Simulation summary

compound & symmetry & system & functional & remark & result \\
\hline
SiH3(NEt2) adsorbed on amorphous SiO2 with 4.1 OH per nm² & - & molecular adsorption, coverage 0.69 nm⁻² & ωB97M-V//r2SCAN+rVV10 & the same calculation in r2SCAN+rVV10 missed its lab check; one small patch, and a learned potential made the glass; the surface is metastable, as it has a lower form & E_ads (negative for stable adsorption) -0.92 eV \\
reaction SnBrI2(g) + e⁻ → SnBrI(g) + I⁻(g) & - & - & PBE0-D3(BJ)//ωB97X-D3(BJ) & not checked against measurements & thermochemical threshold at 0 K -1.89 eV \\
bond-breaking step that turns adsorbed CHOH into adsorbed HCO plus hydrogen adatom on Co/Si-terminated CoSi2(110) & - & - & rev-vdW-DF2 & not checked against measurements & ΔE_rxn (species adsorbed separately) -0.35 eV \\
gas-phase dissociation LiH⁺ (in loosely held pieces) → Li + H⁺ & - & - & ωB97M-V//ωB97X-D3(BJ) & not checked against measurements & ΔE_diss(0 K) 8.17 eV \\
O vacancy (V_O) in an MIM stack of monoclinic HfO2(010) with TiN(001) electrodes, 3.7 more O atoms/nm² & - & in m-HfO2, 9.6 Å from the outermost atomic plane of the electrode at interface 1, coordinated by 4 Hf, 9.4×10¹³ cm⁻² & HSE06 & one site in one model & equilibrium defect charge state at the electrode's Fermi level 0.00 e; number of electrons donated to the metal gate by the defect, Bader partitioning 0.00; shortest Hf-Hf distance across the vacancy 3.38 Å \\
dissociative ionization of gaseous IrO2Cl into IrOCl + O⁺ + 2 e⁻ by electron impact & - & - & ωB97M-V//ωB97X-D3(BJ) & not checked against measurements & thermochemical threshold at 0 K 18.35 eV \\
AlCu(001) surface & C2/m & outer planes as cut: AlCu/Al/Cu/Cu at depths of 0.0/0.1/1.3/1.4 Å, axes: 12.1 × 4.1 × 6.9 Å & r2SCAN+rVV10//rev-vdW-DF2 & not checked against measurements & surface energy σ (at mid-range chemical potentials) 1.46 J/m2 \\
bare (-111) surface of monoclinic ZrO2 & - & etch step *Zr + *OH + HCl(g) → *Zr-Cl + H2O(g) (HCl turning OH into H2O; once the site has reacted with 1 HCl), 1.33 nm^2 surface supercell & ωB97M-V//r2SCAN+rVV10 & not checked against measurements & initial-state adsorption energy E_ads (negative values indicate binding) -0.45 eV; ΔE from separated reactants to adsorbed products, prior to desorption -0.87 eV \\
amorphous indium gallium zinc oxide with an atomic ratio of In:Ga:Zn = 1:1:2 & - & O vacancy (charge +1; the missing O was bonded to 3 In and 1 Zn; nearest metals Zn at 1.9 Å, In at 2.1 Å, In at 2.4 Å, In at 2.7 Å and Zn at 3.6 Å) & r²SCAN & not checked against measurements; a learned potential made the glass; it may ionize in a larger cell; this form is never the stable one in HSE06 & standard deviation σ of the entire In, Ga and H hyperfine pattern in ESR 364.0 mT; square root of the second central moment of the full EPR spectrum due to In, Ga and H hyperfine interactions without the nucleus contributing most 36.1 mT; normalized participation ratio of the spin density (~160-atom cell) 0.063 \\
4H-SiC & P63mc & interstitial Rh, net spin 2 μB at charge +1 and 1 μB at charge 0, in a metastable form at charge 0 & DD-r2SCAN & the spin is unsure; such values missed their lab check & vertical emission energy for recombination of a conduction band electron with the defect in charge state +1 0.63 eV; vertical excitation energy from the defect level to the CBM, initial charge state 0 2.79 eV; vertical emission energy for recombination of a valence band hole with the defect in charge state 0 0.71 eV; vertical optical ionization energy, hole to the valence band, initial charge state +1 2.87 eV \\
polar orthorhombic Hf0.5Zr0.5O2 (space group 29) with cation-site La at 12.5% and compensating O vacancies on 3.12% of the O sublattice & - & cell and ions relaxed to zero stress, single Hf14Zr14La4O62 SQS cell, single-domain state, 1 along the long axis, 3 along P measured from the fluorite phase & LDA & not checked against measurements & stiffness tensor element c11 330 GPa; stiffness tensor element c22 356 GPa; stiffness tensor element c33 378 GPa; stiffness tensor element c23 139 GPa; stiffness tensor element c13 132 GPa; stiffness tensor element c12 137 GPa \\
complexation reaction [Pb(H2O)6]²⁺ + F⁻ → [PbF(H2O)3]⁺ + 3 H2O in water & - & - & r2SCAN-D4/SMD//B3LYP-D4 with no outer waters & the same calculation in ωB97M-V/SMD missed its lab check; the method's mean absolute error on like measurements is 8.8 log units & log10 of the association constant at 25 °C 18.1 \\